First-principles data

r2SCAN+U run on Fe2MoO6 in Pbcn finished: mass per unit volume = 4.50 g/cm³